First-principles data

[TASK on r2SCAN geometries] AlAs (F-43m) with Mg replacing 1.56% of the Al atoms (3.4×10²⁰ cm⁻³), periodically doped with neutral impurities, r2SCAN cell parameters from before doping, excluding SOC (remark: not checked against measurements): Fermi level position below the valence band maximum = 0.082 eV, Fermi level position below the conduction band minimum = 2.501 eV
[DD-r2SCAN] 4H-SiC in #186, pair made of a Si-on-C antisite defect and F at an interstitial site, C_h site, net magnetic moment 1 μB when the charge is 0 and 0 μB when it is -1 (remark: one charge is never the lowest (negative U); such barriers missed their lab check, and real ones can be far lower): classical electron capture barrier at charge 0 from the configuration coordinate diagram = 1.49 eV, electron capture barrier from Marcus theory (initial charge state 0) = 0.88 eV, Marcus barrier height for hole trapping at the defect with charge -1 = 0.17 eV
[r²SCAN] interstitial W atom in a-SiC:H with 42% H, charge state +2, EF at midgap, averaged over the lowest-energy site of each cell (remark: not checked against measurements; the glass is a bond-switching model): heat of solution relative to bulk W = 5.79 eV, solution energy relative to a free W atom = -2.14 eV
[r2SCAN+rVV10] HfAl₂O₅ glass, reaction Al-O + H2 → Al-H + H-O of one molecule with one Al-O bond, at one 1.73 Å Al–O bond chosen for a low-energy product, with the attacked Al bonded to 4 O and the leaving O bonded to 3 Al at 116° and 125° to the bond, in the product (remark: a learned potential made the glass; other bonds change too; the attacked bond doesn't fully break): net Bader charge of the aluminum atom under attack = 2.48 e, QTAIM charge of the leaving O atom = -1.51 e, Bader charge of the molecule-derived attacking H = -0.68 e, partial charge (Bader) on the transferred H = 0.64 e
[RPBE] a Ge dangling bond (backed by three O) near the interface of GeO2 on Ge(001), 3.7 Å into the amorphous GeO2 from interface 2, total charge 0, reaction: Ge-H + HCl → Ge-Cl + H2 (remark: one path at one site in one model; an end point may not be fully relaxed; not checked against measurements): energy of the transition state relative to the final state = 1.66 eV
[r2SCAN+rVV10] In on free-standing pristine 1L h-BN under +6% biaxial strain (tensile), adatom at its adsorption site, supercell with 72 sheet atoms: top filled electronic level, measured from the vacuum level on the side where the atom sits = -3.05 eV, LUMO energy relative to the vacuum level on the atom's side = -2.39 eV
[DD-PBE0 on HSE06 geometries] C in #227, pair made of substitutional B and substitutional Mg, charge +1, spin 1, about C3v symmetry, nucleus: C with 4 C at 1.53 to 1.54 Å, 3.74 Å from the atom with the most spin, mean of 6 alike: isotropic ¹³C hyperfine coupling constant = 2.24 MHz, b(¹³C) (where A∥ = a + 2b) = 0.76 MHz, net spin within the atom's Voronoi cell = 0.009 electrons
[HSE06 on r2SCAN+rVV10 geometries] a free-standing (100) film of 6 cation layers cut from cubic (fluorite, Fm-3m) CeO2, at -2% biaxial strain, bare (remark: not checked against measurements; the k-mesh can miss a band edge): average ionization potential of the two surfaces = 8.04 eV, average electron affinity (EA) of the top and bottom surfaces = 4.74 eV, calculated band gap Eg (counting any surface states) = 3.3 eV
[HSE06-D3(BJ)//r2SCAN+rVV10 with a ωB97M-V cluster correction] Si(100)-(2×1), with one Cl on each dimer atom, etch step (*O)2(*SiCl)SiCl + Cl(g) → (*O)2SiCl2 + *SiCl• (Cl• breaking the Si-Si dimer bond; O inserted in two of its back bonds), 1.18 nm² cell (remark: r2SCAN+rVV10 missed its lab check on barriers; a lower path may exist; its electronic state is in doubt; semilocal DFT tends to lower or remove radicals' barriers): reaction barrier with respect to the adsorbed reactant = 0.62 eV, activation barrier in the reverse direction = 2.48 eV
[ωB97M-V/C-PCM//B3LYP-D4] oxidation of the Si–Ge bond in Si(GeH₃)₃-GeH₃ (a cluster model of SiGe) by aqueous H₂O₂ in the presence of NH₃, multi-step oxidation pathway, 3 extra explicit waters, 1 mol L⁻¹ pre-associated etchant (remark: this method missed its lab check): ΔGRC relative to isolated reactants (T = 25 °C) = 47.7 kJ mol⁻¹, G_rel of the 1st TS (forming Si–O bond, 25 °C, zero at separated reactants) = 69.5 kJ mol⁻¹, Gibbs energy of the addition intermediate at 25 °C measured from the isolated reactants = 58.7 kJ mol⁻¹, Gibbs free energy change from the free reactants to the second transition state (Ge–O bond forms as the Si–Ge and O–O bonds break) at 25 °C = 99.7 kJ mol⁻¹, ΔGPC relative to isolated reactants (T = 25 °C) = -363.6 kJ mol⁻¹
[transition-state theory on HSE06-D3(BJ)//r2SCAN+rVV10] hydroxylated β-Ga2O3(010), with 5.8 terminal OH and 5.8 bridging OH per nm², reaction O-H* + Ga(NEt2)3 → O-Ga(NEt2)2* + HNEt2 (first ligand exchange), 1.37 nm² cell (remark: r2SCAN+rVV10 missed its lab check on barriers; the products lie above the transition state): log10 of the surface reaction rate constant in s⁻¹, starting from the adsorbed state, at 100 °C = 10.9, log10 of the surface reaction rate constant in s⁻¹, starting from the adsorbed state, at 200 °C = 11.2, log10 of the surface reaction rate constant in s⁻¹, starting from the adsorbed state, at 300 °C = 11.4, log10 of the surface reaction rate constant in s⁻¹, starting from the adsorbed state, at 400 °C = 11.6
[HSE06 on r2SCAN geometries] Ga-doped wurtzite CdS (P6₃mc) with Ga on 2.78% of the Cd sites (5.5×10²⁰ cm⁻³), non-SOC calculation, ordered array of charge-neutral dopants, undoped r2SCAN+rVV10 cell parameters (remark: not checked against measurements): Fermi level relative to the conduction band minimum of the undoped host at the same electron concentration with a jellium background = 0.972 eV